Calculated properties

## fluorinated α-Al2O3 (0001) surface with an F coverage of 15.3 nm⁻², reaction Al(CH3)2* + F* + CH4(g) → Al(CH3)3* + HF(g) at a top Al atom (originally bonded to 3 O and 3 F), simulation cell with a 1.37 nm² cross-section parallel to the surface
rev-vdW-DF2//r²SCAN+rVV10 results
remark: not checked against measurements
reaction energy ΔE for taking up the ligand: 3.22 eV

## the reaction CH2CHCCH* → CHCHCCH* + H* on Si-terminated hexagonal MoSi2(10-11)
rev-vdW-DF2 results
remark: this method missed its lab check; a much lower path may exist
intrinsic activation energy of the surface step, from the adsorbed reactant: 1.14 eV
apparent activation barrier, referenced to the gas-phase reactant: -2.44 eV